According to r²SCAN, Cu5 Ni1 [C2/m] has a shortest interatomic distance d$_{min}$ of 2.497 Å.